Q: What does PBEsol on rescaled r2SCAN geometries give for a suspended (0001)-oriented film, 2.32 nm in thickness, of hexagonal Ti (P6<sub>3</sub>/mmc) (number of atomic layers: 10, T: 300 K, transport axis: [1-100]) (remark: not checked against measurements; functionals differ widely on its moments)?
A: The ballistic conductance normalised to width is 23.0 G₀/nm, the Sharvin conductance per unit area is 0.778 ×10¹⁵ S/m², the per-area ballistic conductance ratio (G/A)/(G/A)_bulk is 1.23, the (σ/τ)/(σ/τ)_bulk at equal constant τ is 1.00 and the ratio of majority-spin to total ballistic conductance is 50 %.

Task: estimate the PBEsol on rescaled r2SCAN geometries result for a free-standing 1.13 nm thick (112) film of NbAs (I41md) (10 atomic layers, unlike faces with the top one Nb-terminated, with 3.2 H atoms/nm² adsorbed in an ordered layer on the top face, 300 K, current along [11-1]) (remark: not checked against measurements; functionals differ widely on its moments).
Answer: ballistic-limit G/W (chemical potential shift Δμ = -0.2 eV) 1.83 G₀/nm, ballistic-limit G/W (chemical potential shift Δμ = -0.1 eV) 2.71 G₀/nm, ballistic-limit G/W (chemical potential shift Δμ = +0.1 eV) 3.46 G₀/nm and ballistic-limit G/W (chemical potential shift Δμ = +0.2 eV) 2.82 G₀/nm

Q: What does RPBE on rescaled r2SCAN geometries give for a suspended (111)-oriented film, 0.43 nm in thickness, of cubic IrAl (Pm-3m) (thickness 5 atomic layers, two Al-terminated surfaces, T = 300 K, I ∥ [10-1]) (remark: not checked against measurements)?
A: The ballistic conductance normalised to width is 3.36 G₀/nm, the Sharvin conductance per unit area is 0.595 ×10¹⁵ S/m², the per-area ballistic conductance ratio (G/A)/(G/A)_bulk is 1.85 and the (σ/τ)/(σ/τ)_bulk at equal constant τ is 0.930.

Q: What does PBEsol on rescaled r2SCAN geometries give for a suspended (001)-oriented film, 0.71 nm in thickness, of orthorhombic TiSi<sub>2</sub> (Cmcm) (number of atomic layers: 4, T: 300 K, transport axis: [100]) (remark: not checked against measurements)?
A: The ballistic conductance normalised to width is 4.86 G₀/nm, the Sharvin conductance per unit area is 0.532 ×10¹⁵ S/m², the per-area ballistic conductance ratio (G/A)/(G/A)_bulk is 1.40 and the (σ/τ)/(σ/τ)_bulk at equal constant τ is 1.19.

Task: estimate the PBEsol + non-self-consistent spin-orbit coupling on rescaled r2SCAN geometries result for a suspended (110)-oriented film, 3.99 nm in thickness, of cubic Nb (Im-3m) (number of atomic layers: 17, T: 300 K, transport axis: [001]) (remark: not checked against measurements; a lower magnetic state may have been missed).
Answer: ballistic-limit G/W (chemical potential shift Δμ = -0.2 eV) 100 G₀/nm, ballistic-limit G/W (chemical potential shift Δμ = -0.1 eV) 96.7 G₀/nm, ballistic-limit G/W (chemical potential shift Δμ = +0.1 eV) 83.6 G₀/nm and ballistic-limit G/W (chemical potential shift Δμ = +0.2 eV) 77.2 G₀/nm

Q: What does PBEsol on rescaled r2SCAN geometries give for a suspended (112)-oriented film, 0.47 nm in thickness, of tetragonal Al<sub>3</sub>Hf (I4/mmm) (D0_22, 2 atomic layers thick, T = 300 K, transport along [11-1]) (remark: not checked against measurements)?
A: The ballistic conductance normalised to width is 2.13 G₀/nm, the Sharvin conductance per unit area is 0.352 ×10¹⁵ S/m², the per-area ballistic conductance ratio (G/A)/(G/A)_bulk is 0.727 and the (σ/τ)/(σ/τ)_bulk at equal constant τ is 0.646.

Q: What does PBEsol + non-self-consistent spin-orbit coupling on rescaled r2SCAN geometries give for a free-standing 0.8 nm thick (100) film of AuAl2 (Fm-3m) (5 atomic layers, both faces Al-terminated, 300 K, current along [001]) (remark: not checked against measurements)?
A: The ballistic-limit G/W (chemical potential shift Δμ = -0.2 eV) is 7.90 G₀/nm, the ballistic-limit G/W (chemical potential shift Δμ = -0.1 eV) is 8.79 G₀/nm, the ballistic-limit G/W (chemical potential shift Δμ = +0.1 eV) is 8.55 G₀/nm and the ballistic-limit G/W (chemical potential shift Δμ = +0.2 eV) is 8.39 G₀/nm.

Task: estimate the r2SCAN result for a suspended (100)-oriented film, 0.79 nm in thickness, of cubic PtAl<sub>2</sub> (Fm-3m) (thickness 5 atomic layers, two Al-terminated surfaces, T = 300 K, I ∥ [011]) (remark: not checked against measurements).
Answer: ballistic-limit G/W (chemical potential shift Δμ = -0.2 eV) 6.81 G₀/nm, ballistic-limit G/W (chemical potential shift Δμ = -0.1 eV) 6.96 G₀/nm, ballistic-limit G/W (chemical potential shift Δμ = +0.1 eV) 7.53 G₀/nm and ballistic-limit G/W (chemical potential shift Δμ = +0.2 eV) 7.44 G₀/nm

Q: What does r2SCAN give for a suspended (01-12)-oriented film, 1.48 nm in thickness, of trigonal Pt<sub>2</sub>Al<sub>3</sub> (P-3m1) (number of atomic layers: 21, T: 300 K, transport axis: [2-1-10]) (remark: not checked against measurements)?
A: The ballistic conductance normalised to width is 9.67 G₀/nm, the Sharvin conductance per unit area is 0.506 ×10¹⁵ S/m², the per-area ballistic conductance ratio (G/A)/(G/A)_bulk is 1.05 and the (σ/τ)/(σ/τ)_bulk at equal constant τ is 0.742.

Q: What does PBEsol on rescaled r2SCAN geometries give for a suspended (100)-oriented film, 1.22 nm in thickness, of cubic PtAl (P2<sub>1</sub>3) (10 atomic layers, Al/Pt termination on both surfaces, each cut 0.92 Å above the next Al/Pt layer, ordered Cl adlayer on the top surface at 4.2 atoms/nm², T = 300 K, transport along the higher-conductance in-plane <100> direction) (remark: not checked against measurements)?
A: The ballistic conductance normalised to width is 4.18 G₀/nm, the Sharvin conductance per unit area is 0.266 ×10¹⁵ S/m², the per-area ballistic conductance ratio (G/A)/(G/A)_bulk is 1.27, the (σ/τ)/(σ/τ)_bulk at equal constant τ is 1.04 and the ballistic conductance ratio G/G<sub>clean</sub> (same crystallographic direction) is 0.817.

Task: estimate the r2SCAN result for a free-standing 0.8 nm thick (11-20) film of Ni2Al3 (P-3m1) (4 atomic layers, 300 K, current along [1-100]) (remark: not checked against measurements).
Answer: ballistic-limit G/W (chemical potential shift Δμ = -0.2 eV) 7.21 G₀/nm, ballistic-limit G/W (chemical potential shift Δμ = -0.1 eV) 6.72 G₀/nm, ballistic-limit G/W (chemical potential shift Δμ = +0.1 eV) 7.53 G₀/nm and ballistic-limit G/W (chemical potential shift Δμ = +0.2 eV) 7.46 G₀/nm

Q: What does PBEsol on rescaled r2SCAN geometries give for a suspended (100)-oriented film, 2.87 nm in thickness, of cubic ScAl (Pm-3m) (thickness 17 atomic layers, two Al-terminated surfaces, T = 300 K, I ∥ [010]) (remark: not checked against measurements)?
A: The ballistic conductance normalised to width is 13.3 G₀/nm, the Sharvin conductance per unit area is 0.363 ×10¹⁵ S/m², the per-area ballistic conductance ratio (G/A)/(G/A)_bulk is 0.975 and the (σ/τ)/(σ/τ)_bulk at equal constant τ is 0.930.

Q: What does RPBE on rescaled r2SCAN geometries give for a suspended (11-20)-oriented film, 0.65 nm in thickness, of hexagonal MoP (P-6m2) (thickness: 4 atomic layers, top-side adsorbate: ordered N at 5.6 atoms/nm², temperature: 300 K, transport direction: [1-100]) (remark: not checked against measurements; functionals differ widely on its moments)?
A: The ballistic conductance normalised to width is 3.04 G₀/nm, the Sharvin conductance per unit area is 0.362 ×10¹⁵ S/m², the per-area ballistic conductance ratio (G/A)/(G/A)_bulk is 0.607, the (σ/τ)/(σ/τ)_bulk at equal constant τ is 0.201, the ratio of majority-spin to total ballistic conductance is 45 % and the ballistic conductance ratio G/G<sub>clean</sub> (same crystallographic direction) is 1.00.

Q: What does PBEsol + non-self-consistent spin-orbit coupling on rescaled r2SCAN geometries give for a suspended (0001)-oriented film, 2.9 nm in thickness, of hexagonal Re (P6<sub>3</sub>/mmc) (number of atomic layers: 13, T: 300 K, transport axis: [11-20]) (remark: not checked against measurements; a lower magnetic state may have been missed)?
A: The ballistic conductance normalised to width is 37.5 G₀/nm, the Sharvin conductance per unit area is 1.01 ×10¹⁵ S/m², the per-area ballistic conductance ratio (G/A)/(G/A)_bulk is 1.03 and the (σ/τ)/(σ/τ)_bulk at equal constant τ is 1.02.

Q: What does PBEsol + non-self-consistent spin-orbit coupling on rescaled r2SCAN geometries give for a free-standing 1.28 nm thick (0001) film of WC (P-6m2) (9 atomic layers, both faces W-terminated, with 6.8 O atoms/nm² adsorbed in an ordered layer on the top face, 300 K, current along [11-20]) (remark: not checked against measurements)?
A: The ballistic conductance normalised to width is 6.12 G₀/nm, the Sharvin conductance per unit area is 0.373 ×10¹⁵ S/m², the per-area ballistic conductance ratio (G/A)/(G/A)_bulk is 1.25, the (σ/τ)/(σ/τ)_bulk at equal constant τ is 1.24 and the ballistic conductance ratio G/G<sub>clean</sub> (same crystallographic direction) is 0.869.

Q: What does PBEsol give for a suspended (10-10)-oriented film, 1.7 nm in thickness, of hexagonal Co (P6<sub>3</sub>/mmc) (16 atomic layers, both surfaces Co-terminated and cleaved 0.71 Å above the next layer, T = 300 K, transport along [1-210]) (remark: not checked against measurements)?
A: The ballistic conductance normalised to width is 25.0 G₀/nm, the Sharvin conductance per unit area is 1.14 ×10¹⁵ S/m², the per-area ballistic conductance ratio (G/A)/(G/A)_bulk is 1.02, the (σ/τ)/(σ/τ)_bulk at equal constant τ is 1.02 and the ratio of majority-spin to total ballistic conductance is 45 %.